Calculated properties

[LAK on r²SCAN geometries] amorphous InGaZnO4 of low density (4.75 g/cm³), Zn atom (bonded to 3 O; to 4 O without the defect; 2.59 Å from the defect) at an O vacancy holding two H (charge +2; as one H on metal and a hydroxyl; the missing O was bonded to 1 In, 1 Ga and 1 Zn; nearest metals Ga at 1.8 Å, In at 2.1 Å, Zn at 2.6 Å, Ga at 3.1 Å and Zn at 3.8 Å) (remark: such values missed their lab check; a learned potential made the glass): electric quadrupole interaction constant C_Q(⁶⁷Zn) = 55.6 MHz
[HSE] low quartz (silica), zinc-for-silicon substitution (Zn_Si), total magnetization (μB): 0 for q = 0, 1 for q = -1 (remark: a lower electronic state was found; such energies were too low in their lab check): vertical photoluminescence energy for electron capture at charge 0 = 0.33 eV, vertical photoionization energy for electron emission from charge state -1 = 7.31 eV, vertical transition energy for radiative hole capture, initial charge state -1 = 0.52 eV, vertical photoionisation energy for hole release from charge state 0 = 7.49 eV